| compound | symmetry | theory | bulk modulus [GPa] |
|---|---|---|---|
| ErCo4B4 | P42/nmc | r2SCAN meta-GGA | 240 |
| PaO2I | Cmcm | r2SCAN+rVV10 | 50 |
| NaLi2BP2O8 | P-1 | r2SCAN meta-GGA | 67 |
| ordered Sn0.5Si0.5F3 | Fm-3m | r2SCAN meta-GGA | 61 |